Calculated properties

| Formula | Symmetry | Functional | B0 [GPa] |
|---|---|---|---|
| Mg9In14GeS32 | Cmm2 | DFT (r2SCAN) | 71 |
| LiAl7O2N6 | P-3m1 | DFT (r2SCAN) | 175 |
| Li3Ca2AlAs2Se2 | P2/m | r2SCAN+rVV10 | 50 |
| ordered Ba0.2Sr0.8Te | I4/mmm | r2SCAN+rVV10 | 36 |